Computed values

Compound; Space group; Case; Method; Remark; Result
reaction NbCp(CO)4* → Nb(cyclo[CCHCHCHCH])(CO)4* + H* on Si-terminated NbSi2(10-12) precovered with 15.6 Nb per nm²; -; 2.05 nm² cell; harmonic transition-state theory on rev-vdW-DF2; "this method missed its lab check on clean surfaces' barriers; the surface itself rearranges; it may split as it lands; the barrier may be too high, as the path starts above the reactants' lowest state; may be too fast, as any rise to the separated fragments isn't counted"; "200 °C forward rate constant, log10(k/s⁻¹) -6.0; 300 °C forward rate constant, log10(k/s⁻¹) -2.6; 400 °C forward rate constant, log10(k/s⁻¹) -0.1"
aqueous [Ru(H2O)6]³⁺; -; octahedral, doublet; B3LYP-D4/C-PCM with 12 explicit outer waters; -; "mean ruthenium–oxygen distance for inner-sphere water ligands 2.058 Å; average number of hydrogen bonds donated to outer-sphere water molecules 12; mean H-bond count with outer waters (solute as acceptor) 2"
LiPd; P-6m2; r2SCAN structure; r²SCAN + Boltzmann transport with a constant mean free path; not checked against measurements; "three-axis average of the transverse orbital MR at a field-mean free path product of 100 T nm 0.33 %; three-axis average of the transverse orbital MR at a field-mean free path product of 1000 T nm 10 %; longitudinal orbital MR (three-axis average, field × mean free path = 100 T nm) 0.008 %; longitudinal orbital MR (three-axis average, field × mean free path = 1000 T nm) 0.26 %"
6-atom Co nucleus on a Cu(100) substrate; -; unreacted with the surface; r²SCAN+rVV10; this method missed its lab check; energy of the heaped or upright form less the flat-lying form 0.40 eV
AlClF(ads) on RuAl(100) with Al termination; -; -; RPBE//rev-vdW-DF2; the same calculation in rev-vdW-DF2 missed its lab check; formation energy referenced to solid Al and gas-phase HCl, HF and H2 -2.84 eV
amorphous InGaZnO_x (In/Ga/Zn molar ratio 2/1/2); -; O atom (bonded to 1 In, 1 Ga and 1 Zn at 1.83 to 2.11 Å), defect-free, quenched sample 1; HSE06 on r²SCAN geometries; "such values missed their lab check; a learned potential made the glass"; C_Q(¹⁷O) 5.23 MHz
D019 Al3Y(0001) with one adsorbed C atom per cell; -; 137 Å² surface cell; r²SCAN + Boltzmann transport; "this method missed its lab check on pure metals; includes a change of the whole surface's reconstruction"; "fraction of drift momentum lost in surface scattering, 1 - p (0 if specular) 0.719; one surface's contribution to (ρ − ρ_0)d in a thick film 43.13 μΩ cm nm; non-specular (diffuse) scattering cross section per defect 53.4 Å²; Δ(ρt) relative to the clean surface, per defect per nm² 32.03 μΩ cm nm"
hydroxylated h-La2O3(0001) with 10.0 OH nm⁻²; -; "O atom (in ClMoO2; bonded to Mo) of the adsorbed product of the step O-H* + MoO2Cl2 → O-MoO2Cl* + HCl, coverage 0.83 per nm²"; r²SCAN on r²SCAN+rVV10 geometries; "one of several forms of this termination; the surface is metastable, as it has a lower form; the product may have lower forms; a little less sure, as it converged slowly"; "atoms-in-molecules (AIM) charge on O with the core vacancy present and its charge counted -0.54 e; number of electrons gained by the adsorbate on core-hole formation from Bader analysis, which overestimates the charge transfer 0.39"
a-InGaZnO4 (low density, 4.75 g/cc); -; "O atom (bonded to 3 In; 2.87 Å from the defect) at interstitial H (charge -1; as a hydroxyl; nearest metals Zn at 2.3 Å, Ga at 2.3 Å, In at 2.6 Å, In at 2.8 Å and In at 2.8 Å)"; r2SCAN meta-GGA; "such values missed their lab check; a learned potential made the glass; it may ionize in a larger cell; metals trap two of the electrons, and in HSE06 such forms are almost never as stable as charge +1; includes a lasting rearrangement of the glass"; "C_Q(¹⁷O) 5.82 MHz; EFG tensor asymmetry 0.34"
first intermediate in the cleavage of the In–O bond of the In2O3 cluster model In(OH)2(H2O)-OIn(OH)2(H2O) by HF2⁻ in water; -; "3 further explicit waters, etchant at 1 mol/L, a path on which the metal first binds the new group; at this point: with the bond whole and a new group other than water on the metal"; B3LYP-D4/C-PCM; -; "length of the In–O bond to the leaving group 2.156 Å; new-bond length d(In–F) 2.130 Å; angle subtended at the central atom by the added group and the leaving group 90 °"
carbon-bridged OSG (SiCOH) with bridging CH2:O = 1:3 (model Si32C16O48H32); -; one Ne atom, at one cell's bottleneck, in a ring of 8 Si, 2 C and 6 O atoms, centred 1.51 Å from the nearest atom of the undisturbed glass, closest contact Ne to H 2.34 Å; r²SCAN+rVV10; the glass is a bond-switching model; "jump length across the barrier 7.5 Å; maximum net host-atom displacement Δr_max for the jump 0.1 Å; activation energy for that single hop out of the shallower well (coarser computational settings) 0.30 eV; diffusion barrier of that individual hop from its more stable site, with coarser settings 0.31 eV"
c-BN; -; hafnium replacing boron, charge +1; HSE06 hybrid DFT; from a small supercell, whose images affect the defect strongly; isotropic on-site force constant of Hf 47.3 eV/Å²